r²SCAN predicts that 4H-SiC:Mn (P63mc, [Mn] = 3.0×10²¹ cm⁻³, 6.25% of Si sites) (periodic array of neutral dopants, site beside 4 C (quasi-cubic), at the undoped r2SCAN lattice, site symmetry 3m, no spin-orbit coupling) (remark: not checked against measurements; another form is close in energy, and other methods may prefer it) has a computed centroid of the second-lowest majority-spin impurity band in the band gap, measured from the valence band maximum of 1.69 eV, a computed bottom of the second majority-spin impurity band from the bottom of the gap, above the valence-band edge of 1.19 eV, a computed upper edge of the second-lowest majority-spin in-gap impurity band relative to the VBM of 2.14 eV, a filling of the second-lowest majority-spin dopant-induced band in the gap of 6 %, a Mn site projection of the second-lowest spin-majority in-gap defect band of 49 % and a 2nd-lowest majority-spin in-gap IB weight on Mn's neighbors of 30 %.
LAK on r2SCAN geometries predicts that 3C-SiC:Tl (F-43m, 1.56% of C sites, [Tl] = 7.6×10²⁰ cm⁻³) (periodic array of neutral dopants, at the undoped r2SCAN lattice, no spin-orbit coupling) (remark: not checked against measurements) has a computed centroid of the second-lowest majority-spin impurity band in the band gap, measured from the valence band maximum of 1.64 eV, a computed bottom of the second majority-spin impurity band from the bottom of the gap, above the valence-band edge of 1.47 eV, a computed upper edge of the second-lowest majority-spin in-gap impurity band relative to the VBM of 1.82 eV, a filling of the second-lowest majority-spin dopant-induced band in the gap of 100 %, a Tl site projection of the second-lowest spin-majority in-gap defect band of 31 % and a 2nd-lowest majority-spin in-gap IB weight on Tl's neighbors of 25 %.